Calculated properties

At the rev-vdW-DF2 on r²SCAN+rVV10 geometries level, one He atom in vitreous LaAlO<sub>3</sub> (remark: not checked against measurements; a learned potential made the glass; in some cells the top is approximate, as no saddle converged, or a lower site may be missing) shows a median diffusion barrier over 5 cells (highest point on the lowest-barrier path through the glass, relative to the lowest-energy site) of 0.95 eV.
According to r²SCAN on r²SCAN+rVV10 geometries, one triplet O2 molecule in vitreous Nb<sub>2</sub>O<sub>5</sub> (remark: not checked against measurements; a learned potential made the glass; the search can miss sites where the gas takes an electron or reacts; in some cells what the saddle joins is unconfirmed, or the top is approximate, as no saddle converged, or a lower path may be missing, or counted from a lower form of the glass) has a median diffusion barrier over 5 cells (highest point on the lowest-barrier path through the glass, relative to the lowest-energy site) of 1.79 eV.
According to rev-vdW-DF2 on r²SCAN+rVV10 geometries, one CO molecule in vitreous TiSi<sub>2</sub>O<sub>6</sub> (at one cell's bottleneck, in a ring of 2 Ti, 4 Si and 6 O atoms, centred 1.91 Å from the nearest atom of the undisturbed glass, closest contact O to O 2.55 Å) (remark: not checked against measurements; a learned potential made the glass; counted from a lower form of the glass) has a diffusion barrier (highest point on the lowest-barrier path through the glass, relative to the lowest-energy site) of 1.29 eV.